Calculated properties

ordered Mg0.25Cd0.75Te (No. 38) was studied in SCAN+rVV10, where its V/N equals 34 Å3/atom.

Rh3Si (No. 123) was studied in MACE-MPA-0 (machine-learned potential), where its frequency of the lowest Γ-point optical mode (negative values denote imaginary frequencies) equals 81.34 cm^-1.

Within r2SCAN meta-GGA, BaKO6Ta2 (No. 225) is found to have a unit-cell edge length a of 8.084 Å, a crystal density of 7.974 g cm⁻³ and an average distance from each atom to its closest neighbor of 2.189 Å.

Within DFT (PBEsol), In2GaAlO6 (P-6m2) (remark: doubtful: two programs disagree under PBEsol) is found to have a c-axis lattice thermal conductivity at 300 K of 18.57 W m-1 K-1.

Within r2SCAN meta-GGA, Bi2S3SbSc6 (No. 12) (+0.8% uniaxial strain parallel to [010]) (remark: without LO-TO splitting) is found to have a highest optical phonon frequency at Γ of 295 cm^-1.

Within TPSS, ordered In0.75Ga0.25P0.5As0.5 (No. 38) (sheared by +2.25% between the [100] and [010] axes) (remark: doubtful: the gap is so narrow that the bands may be crossed or inverted) is found to have a calculated energy band gap of 0.1 eV.

CoNNi2Pd (No. 123) was studied in MACE-MPA-0 (machine-learned potential) (remark: without LO-TO splitting), where its highest optical phonon frequency at Γ equals 469 cm^-1.

LiGaSSe (I212121) (-3% biaxial strain in the (010) plane) was studied in DFT (PBEsol), where its V/N equals 21 Å3/atom.

Within HSE06 hybrid DFT, ScCoFeGe2 (I-4m2) is found to have a V/N of 15 Å3/atom.

Within r2SCAN meta-GGA, CaPtSe6 (No. 2) (same cell size and shape as BaPtSe6) is found to have a frequency of the lowest Γ-point optical mode (negative values denote imaginary frequencies) of -60.88 cm^-1.

Within HSE06 hybrid DFT, BMg2 (No. 164) is found to have a bulk modulus B of 69 GPa.

Within r2SCAN meta-GGA, YTeBr (P4/nmm) is found to have a CBM effective mass of 0.42 m₀.